Computed values

According to DFT (PBEsol), Cu2CdSiS2Te2 [Fmm2] has a lowest zone-center optical phonon frequency (negative if imaginary) of 40.58 1/cm.

According to DFT (PBEsol), LiMgCl2Br [P21/m] has a lowest zone-center optical phonon frequency (negative if imaginary) of 54.17 1/cm.

According to PET-OMat-S (machine-learned potential), HgZn4S4Se [Imm2] has a lowest zone-center optical phonon frequency (negative if imaginary) of 30.10 1/cm.

According to DFT (PBEsol), SnSi4C2Ge3 [Imm2] has a lowest zone-center optical phonon frequency (negative if imaginary) of 44.69 1/cm.